monoclinic Sc4NS (C2/m, No. 12), chlorine at the nitrogen position, 1 in 6
functional: vdW-DF2
near-Fermi-level density of states (DOS, window half-width ≈ 0.4 eV): 0.782 states/eV per atom